DFT results

compound, case, method, remark, result
"TiCl4 adsorbate on dimerized Si0.5Ge0.5(100), 2×1 reconstruction, every dimer atom carrying exactly one Cl", "coverage 0.82 per nm², intact", r²SCAN+rVV10, one random arrangement of the alloy, surface deformation energy 0.00 eV; E_def(adsorbate) 0.00 eV; ΔE_int of the deformed adsorbate and slab -0.31 eV; change in nonlocal dispersion energy on adsorption -0.23 eV; ΔZPE of adsorption 0.01 eV; largest harmonic wavenumber of the adsorbed species 502 1/cm
"SiCl4 adsorbed on AlN(10-10), with one NH2 on each top Al and one H on each top N", "coverage 1.08 per nm², intact", r²SCAN+rVV10, -, surface deformation energy 1.41 eV; E_def(adsorbate) 3.11 eV; ΔE_int of the deformed adsorbate and slab -5.53 eV; change in nonlocal dispersion energy on adsorption -0.49 eV; ΔZPE of adsorption 0.02 eV; largest harmonic wavenumber of the adsorbed species 479 1/cm
"AlMe2Cl adsorbed on hydroxylated bixbyite In2O3(111), with 3.4 bridging OH per nm²", "coverage 0.56 per nm², intact", r²SCAN+rVV10, "at best metastable, as a reacted form is lower in r2SCAN+rVV10", surface deformation energy 0.51 eV; E_def(adsorbate) 0.94 eV; ΔE_int of the deformed adsorbate and slab -4.17 eV; change in nonlocal dispersion energy on adsorption -0.43 eV
SiI4 on hydroxylated α-quartz SiO2(0001) with 9.7 geminal (Q2) silanols per nm², "coverage 0.70 per nm², intact", r²SCAN+rVV10, -, surface deformation energy 0.01 eV; E_def(adsorbate) 0.01 eV; ΔE_int of the deformed adsorbate and slab -0.58 eV; change in nonlocal dispersion energy on adsorption -0.40 eV; ΔZPE of adsorption 0.01 eV; largest harmonic wavenumber of the adsorbed species 400 1/cm
BuNH2 adsorbed on amorphous Al2O3 with 7.2 OH per nm², "coverage 0.90 per nm², intact", r²SCAN+rVV10, "one small patch, and a learned potential made the glass; the surface is metastable, as it has a lower form", surface deformation energy 0.51 eV; E_def(adsorbate) 0.05 eV; ΔE_int of the deformed adsorbate and slab -2.24 eV; change in nonlocal dispersion energy on adsorption -0.41 eV
Hf(OiPr)4 adsorbed on bare Cu2O(111), "coverage 0.81 per nm², intact", r²SCAN+rVV10, -, surface deformation energy 1.13 eV; E_def(adsorbate) 1.97 eV; ΔE_int of the deformed adsorbate and slab -7.00 eV; change in nonlocal dispersion energy on adsorption -1.30 eV
"Si2Cl6 on the Si(100)-(2×1):H surface, one H on every dimer atom", "coverage 0.85 per nm², intact", r²SCAN+rVV10, -, surface deformation energy 0.01 eV; E_def(adsorbate) 0.08 eV; ΔE_int of the deformed adsorbate and slab -0.55 eV; change in nonlocal dispersion energy on adsorption -0.43 eV
"EtSH adsorbed on TiN(111), with a full layer of NH in the places of the next N", "coverage 1.08 per nm², intact", r²SCAN+rVV10, an idealized termination, surface deformation energy 0.03 eV; E_def(adsorbate) 0.01 eV; ΔE_int of the deformed adsorbate and slab -0.47 eV; change in nonlocal dispersion energy on adsorption -0.27 eV
"MeCHO adsorbed on Ru(0001), with a quarter layer of O in hcp hollows (2×2)", "coverage 0.99 per nm², intact", r²SCAN+rVV10, -, surface deformation energy 0.03 eV; E_def(adsorbate) 0.04 eV; ΔE_int of the deformed adsorbate and slab -1.28 eV; change in nonlocal dispersion energy on adsorption -0.28 eV
"ZnEt2 adsorbed on fluorinated rutile TiO2(110), with 5.2 terminal F and 5.2 bridging F per nm²", "coverage 0.87 per nm², intact", r²SCAN+rVV10, "the program warned about an electronic state; the gap nearly closes, so it's sensitive to the cell and method; the surface is metastable, as it has a lower form; at best metastable, as a reacted form is lower in r2SCAN+rVV10", surface deformation energy 1.02 eV; E_def(adsorbate) 1.31 eV; ΔE_int of the deformed adsorbate and slab -3.72 eV; change in nonlocal dispersion energy on adsorption -0.36 eV
Hf(NMe2)4 adsorbed on bare Al(111), "coverage 0.91 per nm², intact", r²SCAN+rVV10, -, surface deformation energy 0.57 eV; E_def(adsorbate) 2.96 eV; ΔE_int of the deformed adsorbate and slab -5.30 eV; change in nonlocal dispersion energy on adsorption -0.88 eV
"EtSH adsorbed on hydroxylated β-Ga2O3(010), with 5.8 terminal OH and 5.8 bridging OH per nm²", "coverage 0.73 per nm², intact", r²SCAN+rVV10, -, surface deformation energy 0.38 eV; E_def(adsorbate) 0.02 eV; ΔE_int of the deformed adsorbate and slab -1.28 eV; change in nonlocal dispersion energy on adsorption -0.35 eV
"SiHCl3 adsorbate on a distorted, bare cubic TaN(100) slab", "coverage 0.65 per nm², intact", r²SCAN+rVV10, "partly dissociated, with a bond stretched by over 18%; the thin slab distorts; the surface is metastable, as it has a lower form; at best metastable, as a reacted form is lower in r2SCAN+rVV10", surface deformation energy 0.97 eV; E_def(adsorbate) 5.23 eV; ΔE_int of the deformed adsorbate and slab -9.24 eV; change in nonlocal dispersion energy on adsorption -0.59 eV; ΔZPE of adsorption -0.02 eV; largest harmonic wavenumber of the adsorbed species 2175 1/cm
"hexafluorobutadiene adsorbed on 4H-SiC(0001), with one OH on each top Si atom", "coverage 1.02 per nm², intact", r²SCAN+rVV10, an idealized termination, surface deformation energy 0.01 eV; E_def(adsorbate) 0.06 eV; ΔE_int of the deformed adsorbate and slab -0.58 eV; change in nonlocal dispersion energy on adsorption -0.35 eV
"atomic N adsorbed on diamond(100)-(2×1), with one H on each dimer atom", coverage 0.99 per nm², r²SCAN+rVV10, "at best metastable, as a reacted form is lower in r2SCAN+rVV10", surface deformation energy 0.00 eV; ΔE_int of the deformed adsorbate and slab -0.09 eV; change in nonlocal dispersion energy on adsorption -0.06 eV; ΔZPE of adsorption 0.01 eV
"AlMe2Cl adsorbed on bare tetragonal SrTiO3(001), SrO-ended", "coverage 0.83 per nm², intact", r²SCAN+rVV10, the real surface's reconstruction is left out, surface deformation energy 0.52 eV; E_def(adsorbate) 0.81 eV; ΔE_int of the deformed adsorbate and slab -5.00 eV; change in nonlocal dispersion energy on adsorption -0.36 eV
"NH3 adsorbed on Ge(111), with one Cl on each top Ge atom", "coverage 0.80 per nm², intact", r²SCAN+rVV10, -, surface deformation energy 0.00 eV; E_def(adsorbate) 0.00 eV; ΔE_int of the deformed adsorbate and slab -0.14 eV; change in nonlocal dispersion energy on adsorption -0.07 eV; ΔZPE of adsorption 0.03 eV; largest harmonic wavenumber of the adsorbed species 3589 1/cm
Si2Cl6 on bare CoSi2(111) terminated by a Si-Co-Si trilayer, "coverage 0.91 per nm², intact", r²SCAN+rVV10, "at best metastable, as a reacted form is lower in r2SCAN+rVV10", surface deformation energy 0.00 eV; E_def(adsorbate) 0.07 eV; ΔE_int of the deformed adsorbate and slab -0.56 eV; change in nonlocal dispersion energy on adsorption -0.44 eV
"PH3 adsorbed on an amorphous Si2N2O surface terminated with 1.7 NH2, 3.4 OH and 3.4 NH groups per nm²", "coverage 0.85 per nm², intact", r²SCAN+rVV10, "one small patch, and a learned potential made the glass; the surface is metastable, as it has a lower form", surface deformation energy 0.01 eV; E_def(adsorbate) 0.00 eV; ΔE_int of the deformed adsorbate and slab -0.35 eV; change in nonlocal dispersion energy on adsorption -0.16 eV; ΔZPE of adsorption 0.05 eV; largest harmonic wavenumber of the adsorbed species 2431 1/cm
"atomic N adsorbed on fluorinated monoclinic HfO2(-111), with 18.3 F per nm²", coverage 0.76 per nm², r²SCAN+rVV10, "the surface is metastable, as it has a lower form; a bond of the surface opens", surface deformation energy 2.81 eV; ΔE_int of the deformed adsorbate and slab -3.42 eV; change in nonlocal dispersion energy on adsorption 0.04 eV; ΔZPE of adsorption 0.11 eV; largest harmonic wavenumber of the adsorbed species 1147 1/cm
fluorinated m-ZrO2(-111) (18.0 F/nm²) with adsorbed BCl3, "coverage 0.75 per nm², intact", r²SCAN+rVV10, "the surface is metastable, as it has a lower form; a bond of the surface opens", surface deformation energy 3.01 eV; E_def(adsorbate) 1.88 eV; ΔE_int of the deformed adsorbate and slab -5.33 eV; change in nonlocal dispersion energy on adsorption -0.46 eV; ΔZPE of adsorption 0.04 eV; largest harmonic wavenumber of the adsorbed species 995 1/cm
acetylacetone in its enol form on bare Cu(111), "coverage 1.14 per nm², intact", r²SCAN+rVV10, -, surface deformation energy 0.04 eV; E_def(adsorbate) 0.04 eV; ΔE_int of the deformed adsorbate and slab -0.87 eV; change in nonlocal dispersion energy on adsorption -0.50 eV
H2S on clean InP(110), "coverage 0.68 per nm², intact", r²SCAN+rVV10, -, surface deformation energy 0.11 eV; E_def(adsorbate) 0.02 eV; ΔE_int of the deformed adsorbate and slab -1.02 eV; change in nonlocal dispersion energy on adsorption -0.16 eV; ΔZPE of adsorption 0.06 eV; largest harmonic wavenumber of the adsorbed species 2339 1/cm
CoCp2 adsorbed on β-Si3N4(0001) with 6.0 F and 6.0 NH per nm², "coverage 0.67 per nm², intact", r²SCAN+rVV10, -, surface deformation energy 0.01 eV; E_def(adsorbate) 0.02 eV; ΔE_int of the deformed adsorbate and slab -0.56 eV; change in nonlocal dispersion energy on adsorption -0.43 eV